DFT results

Formula & Space group & System & Theory & Result & measured \\
\hline
CaNi2Si2 & I4/mmm & - & r²SCAN+rVV10 & density 4.73 g/cm^3; E$_{coh}$ per atom 4.99 eV per atom; electronic DOS g(E$_F$) 0.538 per eV per atom & - \\
Al$_2$O$_2$BrCl & Pmm2, No. 25 & - & r²SCAN+rVV10 & density 3.58 g/cm^3; decomposition energy (negative if stable) 33 meV per atom; E$_{coh}$ per atom 5.19 eV per atom & - \\
Th$_3$Zr$_2$Pt$_5$Sn$_5$ & R3m, No. 160 & - & r²SCAN & density 11.13 g/cm^3; decomposition energy (negative if stable) 27 meV per atom; E$_{coh}$ per atom 6.07 eV per atom & - \\
Cs$_2$BiGaI$_6$ & Fm$\bar{3}$m, No. 225 & - & r²SCAN & density 4.63 g/cm^3; decomposition energy (negative if stable) 52 meV per atom; E$_{coh}$ per atom 2.43 eV per atom & - \\
YCuZnP2 & P3m1 & - & r²SCAN+rVV10 & density 5.30 g/cm^3; decomposition energy (negative if stable) -40 meV per atom; E$_{coh}$ per atom 4.37 eV per atom & - \\
EuGe & Cmcm & - & PBE & density 7.10 g/cm^3; E$_{coh}$ per atom 3.57 eV per atom; electronic DOS g(E$_F$) 1.03 per eV per atom & - \\
parascandolaite (KMgF$_3$) & - & - & r²SCAN & density 3.17 g/cm^3; decomposition energy (negative if stable) -32 meV per atom; E$_{coh}$ per atom 4.62 eV per atom & density = 3.2 g/cm³ \\
NaCrVF$_6$ & R3, No. 146 & - & r²SCAN+U & density 3.43 g/cm^3; decomposition energy (negative if stable) 29 meV per atom & - \\
BaCaMn$_2$O$_6$ & C222$_1$, No. 20 & - & r²SCAN+U & density 5.32 g/cm^3; decomposition energy (negative if stable) 41 meV per atom & - \\
KNaPdAs$_2$ & Cmcm, No. 63 & - & r²SCAN & density 4.30 g/cm^3; decomposition energy (negative if stable) -22 meV per atom; E$_{coh}$ per atom 2.96 eV per atom & - \\
ThBi & Pm$\bar{3}$m, No. 221 & - & PBE & density 11.94 g/cm^3; decomposition energy (negative if stable) 26 meV per atom; E$_{coh}$ per atom 4.95 eV per atom; electronic DOS g(E$_F$) 1.25 per eV per atom & - \\
rubidium gold telluride Rb₃AuTe₂ & R3̄c & - & PBE & density 4.11 g/cm^3; E$_{coh}$ per atom 2.59 eV per atom & - \\
B$_9$O$_{13}$Cl & P2$_1$, No. 4 & - & r²SCAN+rVV10 & density 2.60 g/cm^3; decomposition energy (negative if stable) 27 meV per atom; E$_{coh}$ per atom 6.61 eV per atom & - \\
Y$_5$Ir$_6$Ga$_6$ & Im$\bar{3}$m, No. 229 & spin-unpolarized & r²SCAN & density 10.47 g/cm^3; E$_{coh}$ per atom 5.46 eV per atom; electronic DOS g(E$_F$) 0.73 per eV per atom & - \\
RbBiF$_6$ & R$\bar{3}$, No. 148 & - & PBE & density 4.42 g/cm^3; decomposition energy (negative if stable) -203 meV per atom; E$_{coh}$ per atom 3.50 eV per atom & - \\
Hf$_5$Sn$_2$S$_{12}$ & C2/m, No. 12 & - & PBE & density 4.33 g/cm^3; decomposition energy (negative if stable) 25 meV per atom; E$_{coh}$ per atom 5.27 eV per atom & - \\